DFT results

At the LDA level, Ni2Al in P-3m1 (+4.5% uniaxial strain along [11-20]) shows an average volume per atom of 11 Å3/atom.